trigonal SnGe2SeTe2 [P3m1, #156], v_{Sn}^×, 24-atom cell, from the pure elements / rSCAN (remark: doubtful: it includes the strain energy of another functional's geometry) / E_form 0.9 eV
orthorhombic Ag11CuSn4 [Fmm2, #42], v_{Sn}^× (site 1 of 2), 32-atom cell, from the pure elements / PET-MAD-S 1.6 (machine-learned potential) / E_form 1.0 eV